First-principles data

We ran r²SCAN on a Ga atom (with a share of the trapped electrons; neighbours O at 1.87, 1.87 and 1.93 Å; nearest metal Zn at 2.32 Å; 3.42 Å from the defect) at an O vacancy holding one H (charge -1; as H on metal; the missing O was bonded to 1 In and 2 Zn; nearest metals Zn at 1.9 Å, In at 2.4 Å, Zn at 2.8 Å, Ga at 3.2 Å and Ga at 3.4 Å) in amorphous InGaZnO4 of low density (5.24 g/cm³) (remark: such values missed their lab check; a learned potential made the glass; metals trap two of the electrons, and in HSE06 such forms are almost never as stable as charge +1) and found that its quadrupole coupling C_Q of ⁷¹Ga is -22.2 MHz and its field-gradient asymmetry η is 0.81.
We ran LAK on r²SCAN geometries on a Ga atom (bonded to 4 O; 3.07 Å from the defect) at interstitial H (charge -1; as H on metal; nearest metals Ga at 1.5 Å, Ga at 3.0 Å, Ga at 3.1 Å, Ga at 3.1 Å and Ga at 3.2 Å) in amorphous Ga2O3 (remark: such values missed their lab check; a learned potential made the glass; usually not the lowest form at this charge) and found that its quadrupole coupling C_Q of ⁷¹Ga is 12.1 MHz.
We ran r²SCAN on a Ga atom (bonded to 4 O; 3.51 Å from the defect) at interstitial H (charge -1; as a hydroxyl; nearest metals In at 2.6 Å, In at 2.7 Å, In at 2.9 Å, In at 2.9 Å and Ga at 3.2 Å) in amorphous 3:2:1 indium-gallium-zinc oxide (remark: such values missed their lab check; a learned potential made the glass; it may ionize in a larger cell; metals trap two of the electrons, and in HSE06 such forms are almost never as stable as charge +1) and found that its quadrupole coupling C_Q of ⁷¹Ga is -8.6 MHz and its field-gradient asymmetry η is 0.85.
We ran HSE06 on r²SCAN geometries on a Ga atom (with a share of the trapped electrons; neighbours O at 1.88, 1.88 and 1.91 Å; nearest metal Ga at 2.53 Å; 1.62 Å from the defect) at an O vacancy (charge 0; the missing O was bonded to 1 In, 2 Ga and 1 Zn; nearest metals Ga at 1.6 Å, Ga at 1.7 Å, Zn at 1.8 Å, In at 2.8 Å and Ga at 3.2 Å) in amorphous In-Ga-Zn oxide (In:Ga:Zn = 1:3:6) (remark: such values missed their lab check; a learned potential made the glass) and found that its quadrupole coupling C_Q of ⁷¹Ga is -9.4 MHz and its field-gradient asymmetry η is 0.60.